- Ni₅Ba₆O₁₅ (R32, No. 155): r²SCAN (remark: the magnetic order is undecided) magnetization M 0.1 μ_B/atom
- SnAgF₆ (P-1, No. 2): HSEsol magnetization M 0.0 μ_B/atom
- CrY₃O₆ (R-3, No. 148): r²SCAN (remark: the magnetic order is undecided) magnetization M 0.0 μ_B/atom
- Gd₂NaTe₃ (C2/m, No. 12): r²SCAN magnetization M 0.0 μ_B/atom
- InZn₂NaTe₄ (I-42m, No. 121): HSE06+D3 magnetization M 0.0 μ_B/atom
- Al₈Fe₄Th (I4/mmm, No. 139): r²SCAN magnetization M 0.0 μ_B/atom
- AgPdY (Cmcm, No. 63): r²SCAN+rVV10 magnetization M 0.0 μ_B/atom
- ordered HoGe₀.₂₅Si₀.₇₅ (Pmm2, No. 25): r²SCAN (remark: 4f moments left out) magnetization M 0.0 μ_B/atom
- TlBH₄ (thallium(I) borohydride) (F-43m, No. 216): r²SCAN0 magnetization M 0.0 μ_B/atom
- ZnPm₆Se₄ (Cmcm, No. 63): r²SCAN+rVV10 (remark: 4f moments left out; the magnetic order is undecided) magnetization M 0.1 μ_B/atom
- L21 InAg₂Tm: r²SCAN (remark: 4f moments left out) magnetization M 0.0 μ_B/atom
- Hf3BN2 (Cmcm): r²SCAN magnetization M 0.0 μ_B/atom
- Al₄Zr₃C₆ (R-3m, No. 166): r²SCAN magnetization M 0.0 μ_B/atom
- Ga₃ZnZr₄ (Pmm2, No. 25): r²SCAN magnetization M 0.0 μ_B/atom
- ZnAg₃Ba₃ (Cmcm, No. 63): r²SCAN magnetization M 0.0 μ_B/atom
- CsCl-type AgLi (Pm-3m, No. 221): r²SCAN magnetization M 0.0 μ_B/atom